formula  space group  case  method  remark  result
Sc4La2Ge3O2  I4/mmm  -  LDA  doubtful: it includes the strain energy of another functional's geometry  formation energy from the elements -1.80 eV atom⁻¹
iron cobalt germanide (Fe2Co5Ge)  Pbam  (100) face, 7.3 Å thick  r²SCAN  -  density of states N(E) averaged over approximately EF ± 0.2 eV 0.545 states/eV per atom; spin polarisation in the vicinity of the Fermi level -30.92 %; maximum spin magnetic moment on a single atom 3.235 μ_B